Calculated properties

According to PET-OMAD-S (machine-learned potential), B20 PtAl(001) (P2_13, no. 198) (t_film = 4.9 Å) has a surface energy σ of 1.5 J m-2. According to PET-OMAD-S (machine-learned potential), ScAuGe(100) (P4/nmm, no. 129) (t_film = 11.9 Å) has a surface energy σ of 0.9 J m-2. At the Buckingham (force field) level, TiO2(10-11) (P3_121, no. 152) (t_film = 7.8 Å) shows a surface energy σ of 0.4 J m-2. When TiO2 (rutile, P42/mnm) is measured, the mean surface energy is 2.2 J/m² (calorimetry). At the PET-OMat-S (machine-learned potential) level, the (100) surface of Rb2SnO2 (P212121) (8.8 Å film) shows a surface energy σ of 0.2 J m-2. According to r2SCAN, CuPt-ordered GaAlAs2(11-20) (t_film = 6.0 Å) has a surface energy σ of 0.8 J m-2. At the PET-OMat-S (machine-learned potential) level, Be3Ni(100) (I4/mmm, no. 139) (t_film = 6.3 Å) shows a surface energy σ of 2.3 J m-2. At the WC level, BaAl4(100) (I4/mmm, no. 139) (t_film = 6.8 Å) (remark: doubtful: it includes the strain energy of another functional's geometry) shows a surface energy σ of 1.0 J m-2. At the PBEsol level, the (010) surface of Ni3Sn3Bi (Cm) (10.2 Å film) shows a surface energy σ of 1.1 J m-2. According to r2SCAN, Ni2TlS2(101) (I4/mmm, no. 139) (t_film = 10.7 Å) has a surface energy σ of 0.4 J m-2. According to PBEsol, α-As2Te3(100) (t_film = 20.9 Å) (remark: doubtful: it includes the strain energy of another functional's geometry) has a surface energy σ of 0.1 J m-2. According to vdW-DF, Al5N3As2(100) (I-4m2, no. 119) (t_film = 3.5 Å) (remark: doubtful: it includes the strain energy of another functional's geometry) has a surface energy σ of 0.7 J m-2. At the PBE level, CoCuAl(110) (F-43m, no. 216) (t_film = 3.9 Å) shows a surface energy σ of 1.2 J m-2. At the PBEsol level, the (101) surface of Ta2Si (I4/mcm) (9.8 Å film) (remark: doubtful: it includes the strain energy of another functional's geometry) shows a surface energy σ of 3.0 J m-2. According to PBE, Li2NbBiO6(11-20) (R-3, no. 148) (t_film = 10.5 Å) has a surface energy σ of 0.8 J m-2. At the LAK level, laurionite-type HPbOBr(100) (t_film = 7.3 Å) (remark: doubtful: it includes the strain energy of another functional's geometry) shows a surface energy σ of 0.4 J m-2. At the SevenNet-l3i5 (machine-learned potential) level, the (001) surface of Ga2Ge2O7 (C2/c) (13.9 Å film) shows a surface energy σ of 0.8 J m-2.